First-principles data

r²SCAN predicts that an O atom (neighbours Ga at 1.91 Å (which has 4 O), Zn at 2.08 Å (5 O), In at 2.16 Å (6 O), In at 2.16 Å (5 O)) in low-density amorphous InGaZnO$_4$ (5.24 g/cm³) (defect-free, quenched sample 6) (remark: not checked against measurements; a learned potential made the glass) has an initial-state O 1s core-level binding energy shift relative to the O average in the defect-free film of 0.17 eV.
r²SCAN predicts that an O atom (bonded to 3 In and 1 Zn; 3.43 Å from the defect) at interstitial H (charge -1; as H on metal; nearest metals In at 1.9 Å, In at 1.9 Å, In at 2.4 Å, Zn at 2.7 Å and In at 3.0 Å) in amorphous phase of In-Ga-Zn-O with 10:1:1 cation stoichiometry (remark: not checked against measurements; a learned potential made the glass; usually not the lowest form at this charge; without the cell's charged background, about 0.2 eV higher per unit of positive charge; with the core hole its sign may differ) has an initial-state O 1s core-level binding energy shift relative to the O average in the defect-free film of -0.27 eV and an O 1s binding energy shift without final-state effects, relative to the same atom in the absence of the defect of 0.05 eV.
r²SCAN predicts that an O atom (bonded to 2 In and 1 Ga; 3.59 Å from the defect) at interstitial H (charge -1; as a hydroxyl; nearest metals Ga at 2.7 Å, In at 2.7 Å, In at 2.8 Å, In at 2.9 Å and In at 3.1 Å) in amorphous phase of In-Ga-Zn-O with 2:2:1 cation stoichiometry (remark: not checked against measurements; a learned potential made the glass; metals trap two of the electrons, and in HSE06 such forms are almost never as stable as charge +1; without the cell's charged background, about 0.2 eV higher per unit of positive charge; with the core hole its sign may differ) has an initial-state O 1s core-level binding energy shift relative to the O average in the defect-free film of -0.23 eV and an O 1s binding energy shift without final-state effects, relative to the same atom in the absence of the defect of 0.04 eV.
r²SCAN gives an O atom (bonded to 1 In, 1 Ga and 2 Zn; 3.68 Å from the defect) at interstitial H (charge +1; as a hydroxyl; nearest metals Zn at 2.5 Å, In at 2.7 Å, Zn at 2.8 Å, Ga at 3.0 Å and Zn at 3.0 Å) in amorphous phase of In-Ga-Zn-O with 1:3:2 cation stoichiometry (remark: not checked against measurements; a learned potential made the glass; without the cell's charged background, about 0.2 eV higher per unit of positive charge; with the core hole its sign may differ) an initial-state O 1s core-level binding energy shift relative to the O average in the defect-free film of 0.36 eV and an O 1s binding energy shift without final-state effects, relative to the same atom in the absence of the defect of 0.09 eV.
r²SCAN gives an O atom (bonded to 4 Zn; 3.64 Å from the defect) at an O vacancy holding two H (charge +2; as one H on metal and a hydroxyl; the missing O was bonded to 1 Ga and 2 Zn; nearest metals Ga at 1.8 Å, Zn at 1.9 Å, Zn at 2.9 Å, Ga at 3.3 Å and Zn at 3.4 Å) in amorphous phase of In-Ga-Zn-O with 1:1:4 cation stoichiometry (remark: not checked against measurements; a learned potential made the glass; without the cell's charged background, about 0.2 eV higher per unit of positive charge; with the core hole its sign may differ) an initial-state O 1s core-level binding energy shift relative to the O average in the defect-free film of -0.42 eV and an O 1s binding energy shift without final-state effects, relative to the same atom in the absence of the defect of 0.03 eV.
r²SCAN predicts that an O atom (bonded to 3 In and 1 Zn; 3.90 Å from the defect) at interstitial H (charge +1; as a hydroxyl; nearest metals Zn at 2.5 Å, In at 2.6 Å, Zn at 2.6 Å, Zn at 2.6 Å and Zn at 2.6 Å) in amorphous In-Zn oxide (In:Zn = 1:3) (remark: not checked against measurements; a learned potential made the glass; without the cell's charged background, about 0.2 eV higher per unit of positive charge; with the core hole its sign may differ) has an initial-state O 1s core-level binding energy shift relative to the O average in the defect-free film of -0.29 eV and an O 1s binding energy shift without final-state effects, relative to the same atom in the absence of the defect of 0.07 eV.
r²SCAN predicts that an O atom (bonded to 2 In and 2 Zn; 3.20 Å from the defect) at an O vacancy (charge 0; the missing O was bonded to 1 In, 1 Ga and 2 Zn; nearest metals Ga at 1.7 Å, Zn at 1.8 Å, Zn at 1.9 Å, In at 2.6 Å and Ga at 3.3 Å) in amorphous phase of In-Ga-Zn-O with 3:1:2 cation stoichiometry (remark: not checked against measurements; a learned potential made the glass; with the core hole its sign may differ) has an initial-state O 1s core-level binding energy shift relative to the O average in the defect-free film of 0.23 eV and an O 1s binding energy shift without final-state effects, relative to the same atom in the absence of the defect of 0.14 eV.
r²SCAN predicts that an O atom (bonded to 3 In and 1 Zn; 1.74 Å from the defect) at interstitial H (charge -1; as a hydroxyl; nearest metals Zn at 2.4 Å, Zn at 2.5 Å, In at 2.6 Å, In at 2.6 Å and In at 2.8 Å) in amorphous InZnO_x (In/Zn = 1/2) (remark: not checked against measurements; a learned potential made the glass; it may ionize in a larger cell; metals trap two of the electrons, and in HSE06 such forms are almost never as stable as charge +1; includes a lasting rearrangement of the glass; without the cell's charged background, about 0.2 eV higher per unit of positive charge; with the core hole its sign may differ) has an initial-state O 1s core-level binding energy shift relative to the O average in the defect-free film of 0.02 eV and an O 1s binding energy shift without final-state effects, relative to the same atom in the absence of the defect of 0.22 eV.
r²SCAN gives an O atom (bonded to 3 Ga; 3.77 Å from the defect) (the higher in shift of 2 such) at interstitial H (charge +1; as a hydroxyl; nearest metals Ga at 2.5 Å, Ga at 2.7 Å, Ga at 2.8 Å, Ga at 2.8 Å and Ga at 2.8 Å) in amorphous-phase Ga$_2$O$_3$ (remark: not checked against measurements; a learned potential made the glass; without the cell's charged background, about 0.2 eV higher per unit of positive charge; with the core hole its sign may differ) an initial-state O 1s core-level binding energy shift relative to the O average in the defect-free film of 0.16 eV and an O 1s binding energy shift without final-state effects, relative to the same atom in the absence of the defect of 0.28 eV.